First-principles data

tetragonal BaMg<sub>2</sub>AgSi in No. 107 was studied in GGA-PBEsol (remark: doubtful: the average over energy may be far from the value at the Fermi level itself, and can even change the other way), where its density of electronic states g(E) within roughly 0.2 eV on either side of the Fermi level equals 0.439 states/eV per atom.

orthorhombic Au<sub>9</sub>Li in No. 47 was studied in optB88-vdW, where its density of electronic states g(E) within roughly 0.2 eV on either side of the Fermi level equals 0.276 states/eV per atom.

Within WC, A15 V<sub>3</sub>Sn in No. 223 (biaxially strained by -0.5% in the (111) plane) (remark: doubtful: the average over energy may be far from the value at the Fermi level itself, and can even change the other way) is found to have a density of electronic states g(E) within roughly 0.2 eV on either side of the Fermi level of 1.604 states/eV per atom.

tetragonal YPdAl<sub>5</sub> in No. 123 (under uniaxial strain of -0.5% in the [100] direction) was studied in GGA-PBEsol, where its density of electronic states g(E) within roughly 0.2 eV on either side of the Fermi level equals 0.313 states/eV per atom, its strain energy equals 0.255 meV atom⁻¹ and its tension-positive uniaxial stress equals -0.897 GPa.

Within LDA, HfZrIr2Co2Cd2 in P-4m2 is found to have a density of electronic states g(E) within roughly 0.2 eV on either side of the Fermi level of 0.399 states/eV per atom.

Cu2HfP2 in P-3m1 (-1% biaxial strain in the (0001) plane) was studied in GGA-PBEsol, where its density of electronic states g(E) within roughly 0.2 eV on either side of the Fermi level equals 0.136 states/eV per atom, its strain energy equals 2.639 meV atom⁻¹ and its direction-averaged in-plane stress σ<sub>ip</sub> (positive for tension) equals -2.867 GPa.

Within WC, MgCu2O3 in Cmmm is found to have a density of electronic states g(E) within roughly 0.2 eV on either side of the Fermi level of 0.366 states/eV per atom.

Within r²SCAN, Pd6Cd in R-3 is found to have a density of electronic states g(E) within roughly 0.2 eV on either side of the Fermi level of 0.962 states/eV per atom.

Within SCAN, cubic Ga<sub>4</sub>PBi<sub>3</sub> in No. 215 is found to have a density of electronic states g(E) within roughly 0.2 eV on either side of the Fermi level of 0.081 states/eV per atom.

Within AM05, Na6CdSn2 in C2/m (-3% biaxial strain in the (100) plane, other dimensions held) is found to have a density of electronic states g(E) within roughly 0.2 eV on either side of the Fermi level of 0.168 states/eV per atom.

Within r²SCAN, tetragonal LaZnGa<sub>3</sub> in No. 119 (under +5.4% shear between [100] and [001]) is found to have a density of electronic states g(E) within roughly 0.2 eV on either side of the Fermi level of 0.222 states/eV per atom, a strain energy of 6.117 meV atom⁻¹ and a shearing stress of 2.429 GPa.

Nb3MoN4 in P-6m2 (+1.5% biaxial strain in the (0001) plane) was studied in GGA-PBEsol, where its density of electronic states g(E) within roughly 0.2 eV on either side of the Fermi level equals 0.302 states/eV per atom, its strain energy equals 9.683 meV atom⁻¹ and its direction-averaged in-plane stress σ<sub>ip</sub> (positive for tension) equals 10.32 GPa.